DFT results

Q: What does PBEsol give for Sr2AgGa in P4/mmm?
A: The density of states within about 0.4 eV of the Fermi level is 0.678 states/eV per atom.

Task: estimate the PBEsol result for a (110) film of Ti3Co2Cu (about 8 Å thick, with Ru for the outermost Co).
Answer: work function 4.34 eV

Task: estimate the r2SCAN result for Ag2 Ba3 in R-3.
Answer: lattice constant a 10.54 Å and lattice constant c 19.39 Å

Q: What does vdW-DF3-opt1 give for In2 La1 Pd1 Rh1(100) surface in P4/nmm (film thickness 9.1 Å) (remark: doubtful: it includes the strain energy of another functional's geometry)?
A: The surface energy is 1.01 J/m².

Task: estimate the r2SCAN result for La5 N1 S4 in I4/mmm.
Answer: density of states within about 0.2 eV of the Fermi level 0.445 states/eV per atom

Q: What does r2SCAN give for a 2D form of Co1 I3 in R-3 (layer count 3) (remark: doubtful)?
A: The mean electron effective mass is 6.05 electron masses.

Task: estimate the HSE06 result for I4 In1 K2 Na1 in P2/m.
Answer: theoretical widest gap near the Fermi level 3.507 eV and theoretical gap between filled and empty levels 3.507 eV

Q: What does r2SCAN give for Bi1 Sc2 Te1 in C2/m?
A: The bulk modulus is 64 GPa.

Task: estimate the PBEsol result for Co2 Ni1 Si5 V1 in P3m1.
Answer: volume 12.8 Å³ per atom

Task: estimate the PBEsol result for Ba6NiAu in P-31c.
Answer: density of states within about 0.4 eV of the Fermi level 0.919 states/eV per atom, shear modulus (Hill average) 8.30 GPa, Young's modulus (Hill average) 20.79 GPa, elastic constant C11 24.68 GPa, elastic constant C12 8.39 GPa and elastic constant C13 7.86 GPa

Task: estimate the HISS result for In1 Pd1 Rh1 Y1(110) surface in F-43m (film thickness 4.7 Å) (remark: doubtful).
Answer: work function 3.49 eV

Q: What does r2SCAN give for Ga1 In4 P5(100) surface in I-4 (film thickness 13.7 Å)?
A: The electron affinity is 3.53 eV.

Task: estimate the PET-OMat-S (machine-learned potential) result for As4 Cd6 K3 P2 Rb3 in C2/m.
Answer: formation energy -0.38 eV per atom

Q: What does PBEsol+DMFT give for Ni2 Sr1 Zn3 in Cmcm?
A: The theoretical band gap is 0.00 eV.

Q: What does HSE06 give for Au12 Ge1(001) surface in Im-3 (film thickness 3.8 Å) (remark: doubtful)?
A: The density of states within about 0.2 eV of the Fermi level is 0.336 states/eV per atom.

Task: estimate the r2SCAN result for Rh replacing Pd in Ca2 H4 Pd1 in I4/mmm (substituted fraction x = 1/5).
Answer: net spin moment of the cell 1.001 μB and largest spin moment on one atom 0.510 μB

Task: estimate the HSE03 result for the (100) surface of Ag3PTe4 in Pmn21 (13.0 Å film).
Answer: theoretical band gap 1.11 eV

Task: estimate the PET-MAD-S 1.6 (machine-learned potential) result for a neutral Ba vacancy (next to 5 Ag and 2 Cu) in Ba4Ag3Cu in Pmm2 (32-atom cell, from the pure elements).
Answer: formation energy 1.75 eV

Task: estimate the r2SCAN result for a neutral W vacancy (4-fold site) in KNdW2O8 in C2/m (24-atom cell).
Answer: net spin moment of the cell 6 μB and largest spin moment on one atom 2.681 μB

Task: estimate the PBEsol result for O1 Sn1 Ti1 V2 in Cmcm.
Answer: volume 13.8 Å³ per atom

Q: What does PBEsol give for Mn substituting for Ru in RuAgO4 in C2/c (1 in 4)?
A: The substitution energy is -2.30 eV.

Task: estimate the PET-OMat-S (machine-learned potential) result for Sb replacing Ge in Ge3 Zr5 in P6_3/mcm (substituted fraction x = 1/12).
Answer: substitution energy 0.39 eV

Q: What does HSE03 give for Al1 H1 P1 Rb1(11-20) surface in P6_3mc (film thickness 4.0 Å)?
A: The ionization potential is 4.03 eV.

Task: estimate the HSE12s result for Bi2 Ga1 In1(110) surface in C2/m (film thickness 12.8 Å) (remark: doubtful).
Answer: density of states within about 0.2 eV of the Fermi level 0.348 states/eV per atom